Simulation summary

GGA-PBEsol predicts that a neutral Cu vacancy (V_{Cu}) (site 4 of 11) in Cu11Sb3 (space group Pm) (28-atom cell) has a near-Fermi-level density of states (DOS, window half-width ≈ 0.4 eV) of 0.271 states/eV per atom.

r²SCAN gives nine-layer rhombohedral barium ruthenium trioxide a calculated band-gap energy of 0.00 eV.

r²SCAN gives a neutral Sn-on-Te antisite (Sn_{Te}) (next to 1 Ca, 3 Pb and 2 Sn) in SnPb2CaTe4 (space group P2/m) (32-atom cell) an average nearest-neighbor outward relaxation at the defect site of -0.099 angstrom and a maximum displacement of a host atom from its unrelaxed position of 0.227 angstrom.

PET-MAD-S 1.6+D3(BJ) (machine-learned potential) gives the (100) surface of Mg5STe4 (space group I-4m2) (6.7 Å film) (remark: doubtful: the cells may differ in a second way, such as a distortion that only some of them made, so their differences needn't come from the stated change) a γ_surf of 0.54 J/m².

GGA-PBEsol predicts that a Cd substitutional on Ag (Cd_{Ag}) in Sn5Ag (space group Fmmm) (1 in 4) has an a-axis lattice constant of 9.618 angstrom, a length of lattice vector b of 9.656 angstrom, a lattice parameter c of 13.44 angstrom, a mean distance between the dopant and its 8 nearest neighbours of 3.053 angstrom and a relative change in volume per atom of 0.916 %.

r²SCAN predicts that the Cu8Ni (0 0 1) surface (space group I4/mmm) (5.3 Å film) has a γ_surf of 1.87 J/m².

r2SCAN+rVV10+SOC predicts that a Se substitutional on Te (Se_{Te}) in NbAu3Te4 (space group P-43m) (1 in 16) (remark: doubtful: it includes the strain energy of another functional's geometry) has a substitution energy E_sub of -0.18 eV.

GGA-PBEsol gives the (010) surface of SnSiO4 (space group Cmmm) (6.4 Å film) an electron affinity (EA) of 5.89 eV.

HSE predicts that InAl2As3 (space group Cc) has an atomic volume of 24.6 Å3/atom.

revTPSS predicts that the BiKTe2 (10-10) surface (space group R-3m) (7.8 Å film) has a workfunction of 4.14 eV.

LDA predicts that a 2D sheet of MoZrTi2Se8 (space group C2/m) (2 layers) has a near-Fermi-level density of states (DOS, window half-width ≈ 0.2 eV) of 0.632 states/eV per atom and a highest spin moment of any atom of 0.000 Bohr magnetons.

GAM predicts that neutral H in an interstitial position (H_{i}) in PbSrTeO6 (space group P312) (27-atom cell, from the pure elements) has an E_f of -0.35 eV.